Calculated properties

formula & case & theory & remark & estimated kinetic energy remaining in the outward motion of H once free of the surface, given a recoil of 5.455 eV [eV] & estimated kinetic energy remaining in the outward motion of H once free of the surface, given a recoil of 7.332 eV [eV] \\
\hline
β-Si3N4(0001) with 6.0 F and 6.0 NH per nm² & recoil ejection of H from the surface, T = 0 K, cell area A = 1.50 nm², outward recoil ⊥ surface, H bound to 1 surface N, height −0.45 Å relative to the topmost atom & r2SCAN molecular dynamics & not checked against measurements & 0.19 & 2.14 \\